First-principles data

aluminum orthotantalate [P1, #1] | HSE (remark: doubtful: it includes the strain energy of another functional's geometry) | energy relative to the Cmc21 order: -150.2 meV/atom